Computed values

With DFT (PBEsol), we obtain for Fe4PbAs (space group P4mm) a N(E) within ~0.4 eV of E_F of 0.840 states/eV per atom, a DOS spin polarization near E_F of -21.89 % and a largest on-site spin moment of 2.504 μ_B.
Calculations on the AuLa (010) surface (space group Cmcm) (5.7 Å film) with DFT (PBEsol) yield a γ_surf of 0.79 J/m2.
Calculations on a thin (001)-oriented layer of FeNi (about 9 Å thick ({10-10} on the underlying hexagonal axes), with Mn for the outermost Fe) with DFT (PBEsol) yield a mean nearest-neighbor separation of 2.439 Å, a z_max − z_min of the atomic positions of 6.985 Å and a distance from a substituted site to the nearest host atom in the film of 2.439 Å.
With PET-OMat-S+D3(BJ) (machine-learned potential), we obtain for a 2D sheet of WCu2S2Se2 (space group P2) (1 layer) a cleavage energy E_cl of 0.44 J/m2.
With DFT (PBE), we obtain for a neutral Sb-on-Sn antisite in Ag4In2SnSb (space group Pmm2) (32-atom cell) a N(E) within ~0.4 eV of E_F of 0.369 states/eV per atom.
Calculations on the zirconium mononitride (10-10) surface (space group P63/mmc) (11.0 Å film) with revPBE yield a N(E) within ~0.2 eV of E_F of 0.402 states/eV per atom.
With r2SCAN meta-GGA, we obtain for a neutral Ge vacancy in ordered Sn0.125Si0.375Ge0.5 (space group P-43m) (32-atom cell, from the pure elements) a defect formation energy of 2.41 eV.
With HSE06@PBE, we obtain for the AlInPAs (11-20) surface (space group P3m1) (4.1 Å film) a calculated bandgap of 2.60 eV.
Calculations on a thin (010)-oriented layer of Al2GaAs3 (about 12 Å thick ({110} on the underlying cubic axes)) with revPBE yield an ionisation energy of 4.98 eV.
With r²SCAN+rVV10, we obtain for Cd substituting for In in HgInGaTe4 (space group I-4) (1 in 5) (remark: doubtful: it includes the strain energy of another functional's geometry) a substitution energy E_sub of 0.75 eV.
Calculations on NaInS2 (space group R-3m) with PET-OMat-S (machine-learned potential) yield a bulk elastic modulus of 47 GPa.
With r2SCAN meta-GGA, we obtain for a 2D sheet of ordered AlSe0.5S0.5 a conduction band minimum below the vacuum level of 3.37 eV.